Computed values

YTe2(100) surface (space group P4/nmm), d_slab = 19.7 Å; WC; theoretical band gap: 0.0 eV
Cu2CdSiTe4 (space group Fmm2); HSE06 hybrid DFT; theoretical band gap: 1.3 eV